| compound | space group | system | functional | remark | result |
|---|---|---|---|---|---|
| Al | Fm-3m | cleavage through a sheet of Os on Al sites in the (111) plane, 3.63 Os per nm² or 1 per 4 primitive cells of the plane, neutral cell, cut between atomic planes 2.30 Å apart | RPBE on rescaled r²SCAN geometries | the same calculation in r2SCAN missed its lab check | change in relaxed ideal work of fracture per Os atom (energy at the new surface minus that in the bulk, negative if embrittling) 0.46 eV; change in relaxed work of separation ΔW_sep/W_sep,0 relative to the pure crystal 17.1 % |
| isolated P⁰–Re⁰ atom pair | - | lowest state identified, atoms colliding head-on, vs. initial relative kinetic energy | scalar-relativistic LDA | not checked against measurements | apsis of the collision at 1000 eV 0.573 Å; apsis of the collision at 3000 eV 0.4037 Å |
| isolated N⁰–Ag⁰ atom pair | - | putative electronic ground state | scalar-relativistic r²SCAN | - | energy difference ΔE between the second-lowest and lowest electronic configurations found at a separation of 0.5 Å 0.91 eV; energy difference ΔE between the second-lowest and lowest electronic configurations found at a separation of 0.9 Å 0.98 eV; energy difference ΔE between the second-lowest and lowest electronic configurations found at a separation of 1 Å 0.96 eV; energy difference ΔE between the second-lowest and lowest electronic configurations found at a separation of 1.1 Å 0.82 eV; energy difference ΔE between the second-lowest and lowest electronic configurations found at a separation of 1.2 Å 0.77 eV; energy difference ΔE between the second-lowest and lowest electronic configurations found at a separation of 1.3 Å 0.81 eV |
| single Ru atom adsorbed on the Rh(111) surface at 1/4 ML Cl coverage | - | - | DFT-PBEsol | functionals disagree on its spin; the added element's arrangement is assumed | nearest-neighbour distance to Cl at the saddle point for the most facile hop 2.22 Å; adatom height at the transition state of the easiest hop, relative to the clean surface's outermost atom -0.02 Å; Bader charge at the saddle point of the lowest-barrier hop 0.40 e; absolute Hirshfeld spin moment of the adatom at the saddle point of the easiest hop 0.55 μ_B |
| RuSi | Pm-3m | stoichiometric crystal | RPBE + transition-state theory with r²SCAN vibrations | the same calculation in r2SCAN missed its lab check on diffusion in compounds; a lower path may exist | Arrhenius activation energy of the Si net-transport diffusion coefficient (not the tracer one) at 300 °C 2.43 eV; log₁₀ of the Si diffusivity for net mass transport (not the tracer diffusivity) in cm²/s at 100 °C -33.3; log₁₀ of the Si diffusivity for net mass transport (not the tracer diffusivity) in cm²/s at 300 °C -21.8; log₁₀ of the Si diffusivity for net mass transport (not the tracer diffusivity) in cm²/s at 400 °C -18.6 |
| pristine Co(0001) | - | reaction [C5H7O2]* + MoCl5 → Cl* + [C5H7O2]MoCl4* at a full inhibitor layer of acetylacetone (enol) (bound by Hacac → C5H7O2* + ½ H2; 2.7 per nm²), 1.47 nm² supercell | r²SCAN+rVV10 | not checked against measurements | ΔE, separated reactants → adsorbed products -1.86 eV |
| a-Al2O3 with an OH site density of 7.2 sites/nm² | - | PCl3 adsorbed, surface cell area 1.11 nm², p = 10 Pa | transition-state theory on r²SCAN+rVV10 | not checked against measurements; includes a surface proton's move; one patch of a glass that a learned potential made; the slab has a lower form | common logarithm of the fraction of sites occupied by the intact molecule at equilibrium at 250 °C, disregarding reactions -6.2 |
| gas-phase dissociative ionization e⁻ + Zr(NH2)(NMe2)2 → Zr(NH2)(NMe2)⁺ + NMe2 + 2 e⁻ | - | - | B2GP-PLYP-D3(BJ)//ωB97X-D3(BJ) | not checked against measurements | thermodynamic threshold energy at 0 K 9.68 eV |
| Si-alloyed polar Pca2₁ HfO2 with Si on 6.25% of cation sites | - | on a (111) polar-phase template at -2% epitaxial strain, in its own energetically favored orientation, one Hf30Si2O64 quasirandom configuration | r²SCAN+rVV10 | - | Bader charge of Si (average) 3.31 e; Bader charge of Hf (average) 2.72 e; Bader charge of O (average) -1.38 e |
| Langmuir–Hinshelwood step TiCl4* + H* → TiCl3* + HCl* on the Al-terminated (110) face of γ-TiAl | - | - | rev-vdW-DF2 | this method missed its lab check | activation energy E_a (reference: reactants adsorbed separately) 2.27 eV |
| reaction RuOF3(g) + e⁻ → RuF3⁻(g) + O(g) | - | - | PBE0-D3(BJ)//ωB97X-D3(BJ) | not checked against measurements | thermodynamic threshold energy at 0 K 1.03 eV |
| isolated As⁰–Se⁰ atom pair | - | lowest potential curve found, separated-atom asymptote set to zero | scalar-relativistic ωB97M-V | not checked against measurements | energy relative to the separated atoms at R = 2 Å -2.997 eV |
| gas-phase reaction GaBr3(NMe3) → GaBr3 + NMe3 | - | - | ωB97M(2)//PBE0-D3(BJ) | this method missed its lab check | bond dissociation enthalpy, ΔH_298 157.9 kJ mol⁻¹ |
| 4H-silicon carbide | - | defect pair of a hydrogen interstitial and a carbon-on-silicon antisite (H_i–C_Si), ground-state structure at each charge state q | DD-r²SCAN | its two charges lie on unlike sites or axes; not checked against measurements | acceptor ionization energy (0/−1) 2.78 eV; pressure coefficient of the (0/-1) charge transition level with respect to the valence band edge 11 meV/GPa; pressure coefficient of E_C − ε(0/-1) -8 meV/GPa |
| an extra Ge atom in amorphous TaN | - | relaxed from the largest voids, mean over sites | RPBE on r²SCAN geometries | not checked against measurements; a learned potential made the glass; the glass settled further at some sites | solution energy with bulk germanium as the reference state 1.42 eV |
| *CH3CH2CH2CH → *CH3CH2CH2C + *H over Ru(10-15) | - | - | r²SCAN+rVV10//rev-vdW-DF2 | the same calculation in rev-vdW-DF2 missed its lab check | intrinsic activation energy of the surface step, from the adsorbed reactant 0.09 eV |